Simulation summary

Q: What does r²SCAN+rVV10 give for the reaction N-SiH2I* + N → N-SiHI* + NH (hydrogen abstraction by a radical; following N-H* + SiH2I2 → N-SiH2I* + HI; the grafted Si is bonded to one NH of the surface) on β-Si3N4(0001) (NH2: 6.0/nm², NH: 6.0/nm²) (1.50 nm² cell) (remark: no other adsorption site was searched)?
A: The zero-point correction to the adsorption energy before reaction is 0.01 eV.

Q: What does r²SCAN+rVV10 give for the reaction Ga(CH3)3(g) → Ga(CH3)2* + CH3* (dissociative adsorption) at two bonded surface atoms (bare Ge and bare Ge) on H/Ge(110) surface, H-covered everywhere but the reaction site (1.36 nm² cell)?
A: The zero-point correction to the adsorption energy before reaction is 0.01 eV and the zero-point correction to the reaction energy (from the separated reactants to the product) is 0.05 eV.

Q: What does r²SCAN+rVV10 give for the reaction O-H* + SiMe2(NMe2)2 → O-SiMe(NMe2)2* + CH4 (first ligand exchange) on amorphous SiO2 with 4.1×10¹⁴ OH/cm² (1.45 nm² cell) (remark: one patch of a glass that a learned potential made)?
A: The zero-point correction to the adsorption energy before reaction is 0.00 eV and the zero-point correction to the reaction energy (from the separated reactants to the separated products) is -0.04 eV.

Task: estimate the r²SCAN+rVV10 result for the reaction SiCl2(g) → SiCl2* (addition to dangling bonds; the Si atom bridges the two sites) at two neighbouring atoms of a step's edge (bare C and bare C) on otherwise H-terminated 4H-SiC(0001) with bilayer steps (2.62 nm² cell) (remark: one of the step's bonds has already formed; other bonds change too).
Answer: zero-point correction to the adsorption energy before reaction 0.09 eV

Q: What does r²SCAN+rVV10 give for the reaction Si-H* + Ti(OiPr)4 → Si-Ti(OiPr)3* + iPrOH (ligand exchange on a hydrogen-ended surface) on H:Si0.5Ge0.5(100)-2×1 (two H per dimer, one on each atom) (1.22 nm² cell) (remark: one random arrangement of the alloy)?
A: The zero-point correction to the adsorption energy before reaction is 0.00 eV and the zero-point correction to the reaction energy (from the separated reactants to the separated products) is 0.09 eV.

Q: What does r²SCAN+rVV10 give for the etch step (*Si)3SiH + I(g) → (*Si)3Si• + HI(g) (I• taking H) on hydrogen-terminated silicon (111) with one Si-H bond per top-layer atom (1.15 nm² cell) (remark: without the halogen atom's spin-orbit coupling)?
A: The zero-point correction to the adsorption energy before reaction is -0.06 eV and the zero-point correction to the reaction energy (from the separated reactants to the separated products) is -0.07 eV.

Task: estimate the r²SCAN+rVV10 result for the reaction Al(CH3)3(g) → Al(CH3)2* + CH3* (dissociative adsorption; Al(CH3)2 goes to the N atom and CH3 to the In atom) at two bonded surface atoms (bare In and bare N) on clean InN (10-10) (1.61 nm² cell).
Answer: zero-point correction to the adsorption energy before reaction 0.03 eV and zero-point correction to the reaction energy (from the separated reactants to the product) 0.06 eV

Task: estimate the r²SCAN+rVV10 result for the reaction O-H* + AlEt3 → O-AlEt2* + C2H6 (first ligand exchange) on hydroxylated monoclinic HfO2(-111) with 2.3 terminal and 2.3 bridging OH/nm² (1.31 nm² cell).
Answer: zero-point correction to the adsorption energy before reaction 0.01 eV

Task: estimate the r²SCAN+rVV10 result for the etch step CH3F(g) → CH3 (on 1 O) + F (on 1 Ti) (CH3F breaking its C-F bond) on pristine anatase TiO2(001) (1.28 nm² cell).
Answer: zero-point correction to the adsorption energy before reaction 0.07 eV and zero-point correction to the reaction energy (from the separated reactants to the product) 0.07 eV

Task: estimate the r²SCAN+rVV10 result for the etch step *NH + HF(g) → F (on 1 Al) + *NH-H (HF splitting its H-F bond; once the site has reacted with 1 HF) on bare AlN(10-10) surface (0.93 nm² cell).
Answer: zero-point correction to the adsorption energy before reaction 0.05 eV and zero-point correction to the reaction energy (from the separated reactants to the product) 0.14 eV

Task: estimate the r²SCAN+rVV10 result for the reaction Ru(dmbd)(CO)3 → C9H9O3Ru* + H* (dissociative adsorption; dmbd = 2,3-dimethylbutadiene) on Pt(111), with a quarter layer of O in fcc hollows (2×2) (1.07 nm² cell).
Answer: zero-point correction to the adsorption energy before reaction 0.00 eV

Q: What does r²SCAN+rVV10 give for the etch step *Ga + *OH + HCl(g) → *Ga-Cl + H2O(g) (HCl turning OH into H2O, with its Cl going to Ga) on amorphous InGaZnO4 slab with an areal density of 6.9 OH per nm² (1.16 nm² cell) (remark: one patch of a glass that a learned potential made; the surface is metastable, as it has a lower form)?
A: The zero-point correction to the adsorption energy before reaction is 0.05 eV and the zero-point correction to the reaction energy (from the separated reactants to the separated products) is 0.05 eV.

Task: estimate the r²SCAN+rVV10 result for the reaction O-HfCl3* + H2O → O-HfCl2(OH)* + HCl (co-reactant's ligand exchange; following O-H* + HfCl4 → O-HfCl3* + HCl; the grafted Hf is bonded to two O and one OH of the surface) on monoclinic ZrO2(-111) ALD starting surface with 4.5 bridging hydroxyls (OH) per nm² (1.33 nm² cell).
Answer: zero-point correction to the adsorption energy before reaction 0.10 eV and zero-point correction to the reaction energy (from the separated reactants to the separated products) -0.09 eV

Task: estimate the r²SCAN+rVV10 result for the reaction NH3(g) + H* → NH2* + H2(g) (exchange with a surface group; the molecule's H atom bonds to the surface group's H atom, and the rest of the molecule stays on the surface) at a surface Ga atom on otherwise bare GaN(11-20) (1.14 nm² cell).
Answer: zero-point correction to the adsorption energy before reaction 0.13 eV and zero-point correction to the reaction energy (from the separated reactants to the separated products) -0.15 eV

Task: estimate the r²SCAN+rVV10 result for the reaction OH* + CF3COOH → O2CCF3* + H2O (surface group's replacement) on hydroxylated (010) surface of β-Ga2O3 with terminal and bridging OH densities of 5.8 and 5.8 nm⁻², respectively (1.37 nm² cell).
Answer: zero-point correction to the adsorption energy before reaction -0.03 eV and zero-point correction to the reaction energy (from the separated reactants to the separated products) -0.09 eV